Simulation summary

ωB97M-V//ωB97X-D3(BJ) predicts that the gas-phase dissociation Mg(NH2)(NHtBu)⁺ → Mg(NH2)⁺ + NHtBu (remark: not checked against measurements) has a dissociation energy at 0 K of 2.88 eV. ωB97M-V//ωB97X-D3(BJ) predicts that the gas-phase dissociation ZrCl3(dmae)⁺ (rearranged) → ZrCl2(dmae) + Cl⁺ (dmae: 2-dimethylaminoethoxo) (remark: not checked against measurements) has a dissociation energy at 0 K of 9.51 eV.